formula  space group  system  theory  result
Ba6La3Cu6Ta3O25  Cmmm, no. 65  neutral O vacancy  r2SCAN  change of the net moment by a vacancy 0.00 μB
Ir2TaO6  P42/mnm  -  r2SCAN  largest atomic moment 0.22 μB; magnetisation 0.11 T; size of the spin polarisation at Fermi level 6 %; lead of parallel spins over the best other order 13 meV per magnetic atom
NbReSi  P-62m  -  r2SCAN  bulk modulus 262 GPa
Ge6Si6PoS23  P1, no. 1  -  r2SCANh  formation energy -0.6 eV/atom